First-principles data

formula; symmetry; system; method; remark; result
α-quartz silicon dioxide; -; vanadium dopant on a Si site, charge -1, spin 1, about C2 symmetry, nucleus: Si with 4 O at 1.58 to 1.63 Å, 3.16 Å from the atom with the most spin, mean of 2 alike, the higher in isotropic coupling's size of 2 such; PBEsol on HSE06 geometries; -; atomic spin population (Voronoi partitioning) 0.007 electrons
TiN(100) (clean surface); -; "reaction MoOF4 → MoOF3* + F* at a full inhibitor layer of bis(dimethylamino)dimethylsilane (bound by SiMe2(NMe2)2 → SiC4H12N* + C2H6N*; 1.1 per nm²), simulation cell cross-section 1.78 nm²"; optB88-vdW//r²SCAN+rVV10; "not checked against measurements; its electronic state is in doubt"; "ΔE‡ relative to the separated reactants -3.31 eV; Ea from the adsorbed state 1.19 eV; ΔETS, inhibited minus uninhibited surface, each at its best site 0.23 eV; reaction energy from the separated reactants to the adsorbed products -4.24 eV"
Ca-doped antipolar orthorhombic Pbca HfO2 with 6.25% Ca on the cation sites and 3.12% charge-compensating O vacancies on the O sites; -; no applied stress, one SQS realization with cell contents Hf30Ca2O62; r²SCAN+rVV10; not checked against measurements; calculated band gap (counting any defect levels) 4.15 eV
reaction RhCp(CO)2* + O* → Rh(CO)2* + cyclo[CH(O)CHCHCHCH]* on Rh(111); -; -; RPBE//rev-vdW-DF2; this method puts whole depositions too far uphill; energy of reaction with all species adsorbed separately 0.71 eV
monoclinic ZrO2; P21/c; Te on O's site, on the O site with 3 Zr neighbours at a mean 2.09 Å, net spin 0 μB at charge 0 and 1 μB at charge -1; HISS; such values missed their lab check; "reorganisation energy λ for q = 0, starting at the q = -1 equilibrium geometry 0.95 eV; S (q = 0, from the q = -1 geometry) 20; effective mode energy in charge state 0, one-dimensional 0/-1 configuration coordinate 39 meV; effective mode energy in charge state -1, one-dimensional 0/-1 configuration coordinate 36 meV"
low-density amorphous InGaZnO4 (5.24 g/cm³); -; "O atom (bonded to 1 In, 1 Ga and 1 Zn; 2.68 Å from the defect) at interstitial H (charge -1; as a hydroxyl; nearest metals Zn at 2.4 Å, In at 2.7 Å, Zn at 2.8 Å, In at 2.9 Å and In at 2.9 Å)"; LAK on r²SCAN geometries; "such values missed their lab check; a learned potential made the glass; it may ionize in a larger cell; metals trap two of the electrons, and in HSE06 such forms are almost never as stable as charge +1"; ¹⁷O quadrupolar coupling constant C_Q 4.51 MHz
bond cleavage in SiH2Cl2* yielding SiHCl2* and H* on the Ni/Si-terminated (111) facet of NiSi decorated with Si adatoms at 2.6 nm⁻²; -; cell cross-section 1.16 nm^2; harmonic transition-state theory on RPBE//rev-vdW-DF2; the reactant is unbound in this method, so this means little; "log10 kf(200 °C) in s⁻¹ 6.6; log10 kf(300 °C) in s⁻¹ 7.4; log10 kf(400 °C) in s⁻¹ 8.0"
O-site N dopant in amorphous InGaZnO (In/Ga/Zn = 1/4/1); -; at the oxygen position bound to gallium at 1.85, 1.90 and 2.13 Å and to zinc at 2.20 Å before defect formation; r2SCAN; "a learned potential made the glass; not checked against measurements, and a related check on crystals missed; one site in one model; includes a lasting rearrangement of the glass"; transition level (+1/-1) above Ev 1.01 eV
SiH3(NMe2) adsorbed on Si(100)-(2×1), with one Cl on each dimer atom; -; non-dissociative adsorption, θ = 0.85 nm⁻²; RPA+rSE@PBEsol//r²SCAN+rVV10; not checked against measurements; E_slab+ads − E_slab − E_ads,free -0.34 eV
gas-phase dissociation ZnH(NMe2) → Zn(NMe2) + H; -; -; r²SCAN-D4//ωB97X-D3(BJ); not checked against measurements; bond strength (BDE, 0 K) 3.40 eV
RhSi; Pnma; jump of one host Rh atom into a neighboring Rh vacancy, 2.84 Å jump with fractional vector -0.5, 0, -0.1; PBEsol; not checked against measurements; energy barrier Eb 2.64 eV
3C-gallium(III) phosphide; -; (V_P–N_P) defect complex, lowest-energy structure taken separately for each charge; DD-r²SCAN; not checked against measurements; "relaxation volume at charge -1, Fermi level at the top of the valence band -40.3 Å3; ΔV_rel (q = -1, EF = EC) -37.4 Å3; lowest (most negative or least positive) strain derivative of the formation energy among defect orientations, (001) biaxial tension, charge state -1, Fermi level at the valence band maximum 150 meV/%; upper bound over defect orientations of the formation energy change per unit tensile biaxial strain in the (001) plane, charge -1, Fermi level at VBM 462 meV/%; dE_f/dε for uniaxial stress ∥ [110] (ε > 0 in tension, q = -1, EF = E_VBM, min. over orientations) 62 meV/%; formation energy change per unit tensile strain under [110] uniaxial stress, highest value over orientations, q = -1, EF at the valence band maximum 227 meV/%"
amorphous In-Ga-Zn-O (In:Ga:Zn = 3:1:2); -; "H atom (of a hydroxyl; nearest O at 0.981 and 1.80 Å; its O has In at 2.12 Å (which has 5 O), In at 2.14 Å (5 O)) at interstitial H (charge +1; as a hydroxyl; nearest metals In at 2.6 Å, In at 2.7 Å, In at 2.7 Å, Zn at 2.9 Å and Ga at 3.0 Å)"; r2SCAN; "such values missed their lab check, which had only other elements; a learned potential made the glass; the structure isn't a minimum in HSE06"; "²H QCC (C_Q) 0.241 MHz; electric-field-gradient (EFG) asymmetry η 0.08"
MoF4 + Cl⁺ + 2e⁻ channel in the electron ionization of gas-phase MoF4Cl; -; -; CCSD(T)//ωB97X-D3(BJ); "not checked against measurements; some of this molecule's thresholds have a large triples correction"; Eth (thermochemical, 0 K) 15.55 eV
trigonal tellurium; -; I_Te; r²SCAN+rVV10; -; iodine Bader net charge at a total defect charge of +1 -0.27 e
isolated system of one neutral rhodium atom and one neutral hafnium atom; -; lowest-energy state found, with respect to the isolated atoms; scalar-relativistic LDA; "not checked against measurements; lacks spin-orbit coupling, which matters here"; "interatomic potential at 1.1 Å 124.0 eV; interatomic potential at 1.2 Å 72.39 eV; interatomic potential at 1.3 Å 40.53 eV; interatomic potential at 1.4 Å 20.79 eV; interatomic potential at 1.5 Å 8.632 eV; interatomic potential at 1.6 Å 1.252 eV"